Computed values

crystal, space group, system, method, remark, result, experiment
trigonal Si2CGe(11-20), P3m1, 3.4 Å film, PBE, -, density of states within about 0.2 eV of the Fermi level 0.123 states/eV per atom, -
tetragonal ordered ZnS0.8Se0.2, I-4, "substitutional Hg on the Zn site (next to 4 S), 1 in 15", PBE, -, substitution energy 1.44 eV, -
corundum V2O3, R-3c, "substitutional F on the O site, 1 in 24", PBEsol, -, substitution energy 0.86 eV, -
Mn2CuSn, Ama2, -, PET-OMat-S (machine-learned potential), -, volume 14.7 Å³ per atom, -
orthorhombic AlB3N4, Amm2, -, PBEsol, -, lattice constant a 2.685 Å; lattice constant b 5.414 Å; lattice constant c 7.725 Å; density 3.414 g/cm³; mean distance to the nearest neighbour 1.600 Å; mean distance from B to its 4 nearest neighbours 1.622 Å, -
LaYO3, C2/m, -, r2SCAN, -, volume 14.9 Å³ per atom, -
monoclinic PdCu5, C2/m, -, PBE, -, shortest distance between two atoms 2.516 Å, -
NiNbO4, P2/c, "(001) surface, 9.9 Å film", r2SCAN, -, ionization energy 7.56 eV, -
trigonal Hf2TiCN2, P3m1, "substitutional Cl on the C site, 1 in 4", vdW-DF2, doubtful: it includes the strain energy of another functional's geometry, substitution energy 2.04 eV, -
tetragonal PtAu(110), P4/mmm, 12.1 Å film, PBE, -, surface energy 1.33 J/m², -
monoclinic Ag2CO3(001), -, 9.8 Å film, PBEsol, -, ionization energy 6.15 eV, -
orthorhombic TaWMoP3, Amm2, -, vdW-DF-cx, -, density of states within about 0.4 eV of the Fermi level 0.401 states/eV per atom, -
MnS, R-3m, "As substituting for S, 1 in 14", LDA, doubtful: it includes the strain energy of another functional's geometry, substitution energy 2.01 eV, -
tetragonal RbFe2As2, I4/mmm, -, PBE, -, density of states within about 0.4 eV of the Fermi level 0.711 states/eV per atom; spin polarisation near the Fermi level -55.05 %; largest spin moment on one atom 1.062 μB, -
cubic CuTe(110), Fm-3m, 7.6 Å film, PBEsol, -, mean distance to the nearest neighbour 2.609 Å; distance between the film's outermost nuclei 5.718 Å; shortest distance between two atoms 2.602 Å, -
Heusler MnNi2Sb, Fm-3m, "(110) surface, 8.4 Å film", LDA, -, work function 4.45 eV, -
millerite (NiS), R3m, "(11-20) surface, 9.4 Å film", r2SCAN, -, surface energy 0.68 J/m², -
Mn3Sn, -, "(0001) film, about 8 Å thick", r2SCAN, -, density of states within about 0.2 eV of the Fermi level 0.916 states/eV per atom; spin polarisation near the Fermi level -38.52 %; largest spin moment on one atom 3.515 μB, -
monoclinic ordered Ta0.75Nb0.25P, C2, -, WC, -, calculated band gap 0.00 eV, -
PdSi, P4/nmm, "(100) surface, 13.6 Å film", PBE, -, surface energy 1.10 J/m², -
L12 LaPd3(111), -, 9.6 Å film, rev-vdW-DF2, -, calculated band gap 0.00 eV, "bulk LaPd3 (Pm-3m): band gap = 0 eV (a metal, no gap)"
rhombohedral ordered Mg0.5Zn0.5Sn0.5Si0.5O3, R3, -, PBE, -, electron effective mass 0.29 electron masses, -
Al3InN4, C2/m, -, PET-OMat-S (machine-learned potential), -, formation energy -0.75 eV per atom, -
rhombohedral ordered In0.5Al0.5ScO3, R3, -, PBE, -, calculated band gap 3.60 eV, -
TaMoTe2Se2, -, sheet, PBEsol+SOC, -, work function 4.96 eV, -
tetragonal InGa2P3(100), I-4m2, 3.9 Å film, PBEsol, -, ionization energy 5.30 eV, -
A-type La2O3, -, "neutral La vacancy, under +1.5% of biaxial strain in the (0001) plane, 30-atom cell, La-rich", PET-OMat-S (machine-learned potential), -, formation energy 11.84 eV, -
hexagonal KCaCO3F(11-20), P-6m2, 5.1 Å film, PBEsol, -, surface energy 0.45 J/m², -
orthorhombic PtSi(001), -, 11.8 Å film, PBEsol, -, surface energy 1.72 J/m², -
anti-CdCl2-type Cs2O, R-3m, "substitutional F on the O site, under +2% of biaxial strain in the (0001) plane, 8.33% F", PBEsol, -, lattice constant a 4.207 Å; lattice constant c 24.60 Å; mean distance from the doped site to its 6 nearest neighbours 2.958 Å; change in volume per atom 21.31 %, -
trigonal InGaAlSb3, P3m1, "substitutional S on the Sb site (next to 1 Al and 3 Ga), 1 in 12", PBEsol, -, lattice constant a 4.432 Å; lattice constant c 10.70 Å; mean distance from the doped site to its 4 nearest neighbours 2.536 Å; change in volume per atom -1.697 %, -
trigonal InGa5P5Sb, P3m1, "neutral P-on-Ga antisite (site 4 of 5), 36-atom cell, from the pure elements", PBEsol+D3, doubtful: it includes the strain energy of another functional's geometry, formation energy 2.33 eV, -